Calculations on NH2NH* → NHNH* + H* on Mo(110) with harmonic transition-state theory on optB88-vdW//rev-vdW-DF2 (remark: the same calculation in rev-vdW-DF2 missed its lab check on barriers) yield a lg(k_fwd/s⁻¹) at 200 °C of 4.6, a lg(k_fwd/s⁻¹) at 300 °C of 6.1, a lg(k_fwd/s⁻¹) at 400 °C of 7.3 and a log10 of the reverse rate constant in s⁻¹ at 300 °C, per site at unit coverages of -2.2.

With harmonic transition-state theory on RPBE//rev-vdW-DF2, we obtain for the reaction MoNF2* → MoNF* + F* on Mo/N-terminated β-Mo2N(001) a lg(k_fwd/s⁻¹) at 200 °C of 7.8, a lg(k_fwd/s⁻¹) at 300 °C of 8.8, a lg(k_fwd/s⁻¹) at 400 °C of 9.5 and a log10 of the reverse rate constant in s⁻¹ at 300 °C, per site at unit coverages of 6.7.

Calculations on the reaction CoCp2* → Co(cyclo[CCHCHCHCH])(Cp)* + H* on Al/Co-terminated CoAl(110) with harmonic transition-state theory on optB88-vdW//rev-vdW-DF2 (remark: the same calculation in rev-vdW-DF2 missed its lab check on barriers; the program warned about an electronic state) yield a lg(k_fwd/s⁻¹) at 200 °C of 12.7, a lg(k_fwd/s⁻¹) at 300 °C of 12.9 and a lg(k_fwd/s⁻¹) at 400 °C of 13.0.

With harmonic transition-state theory on optB88-vdW//rev-vdW-DF2, we obtain for CH3CH(CH3)OH* → CH3CH(CH2)OH* + H* on Ir(111) precovered with 11.6 F/nm² (1.03 nm² cell) (remark: the same calculation in rev-vdW-DF2 missed its lab check on clean surfaces' barriers; may be too fast, as any rise to the separated fragments isn't counted) a lg(k_fwd/s⁻¹) at 200 °C of 7.3, a lg(k_fwd/s⁻¹) at 300 °C of 8.2 and a lg(k_fwd/s⁻¹) at 400 °C of 8.9.

Calculations on the reaction CHCHC* → CHC* + CH* on Si-terminated NiSi2(111) with harmonic transition-state theory on optB88-vdW//rev-vdW-DF2 (remark: the same calculation in rev-vdW-DF2 missed its lab check on barriers; a much lower path may exist) yield a lg(k_fwd/s⁻¹) at 200 °C of -13.9, a lg(k_fwd/s⁻¹) at 300 °C of -9.2, a lg(k_fwd/s⁻¹) at 400 °C of -5.9 and a log10 of the reverse rate constant in s⁻¹ at 300 °C, per site at unit coverages of 3.1.

Calculations on the surface reaction CNH2* → CNH* + H* on the Si-terminated PtSi(011) surface (axes b < a < c) with harmonic transition-state theory on optB88-vdW//rev-vdW-DF2 (remark: the same calculation in rev-vdW-DF2 missed its lab check on barriers; the surface itself rearranges) yield a lg(k_fwd/s⁻¹) at 200 °C of 4.8, a lg(k_fwd/s⁻¹) at 300 °C of 6.3 and a lg(k_fwd/s⁻¹) at 400 °C of 7.4.

With harmonic transition-state theory on optB88-vdW//rev-vdW-DF2, we obtain for the reaction CH3C(C)CH* + O* → CH2C(C)CH* + OH* on Ru(10-15) (remark: the same calculation in rev-vdW-DF2 missed its lab check on barriers) a log10 of the forward reaction rate per site in s⁻¹ at unit coverages and 200 °C of -2.3, a log10 of the forward reaction rate per site in s⁻¹ at unit coverages and 300 °C of 0.3, a log10 of the forward reaction rate per site in s⁻¹ at unit coverages and 400 °C of 2.1 and a log10 of the reverse rate constant in s⁻¹ at 300 °C, per site at unit coverages of 6.4.

Calculations on the reaction CH3C* → CH3* + C* on Si-terminated C54-TiSi2(111) with harmonic transition-state theory on r2SCAN+rVV10//rev-vdW-DF2 (remark: the same calculation in rev-vdW-DF2 missed its lab check on barriers) yield a lg(k_fwd/s⁻¹) at 200 °C of -0.7, a lg(k_fwd/s⁻¹) at 300 °C of 1.7 and a lg(k_fwd/s⁻¹) at 400 °C of 3.4.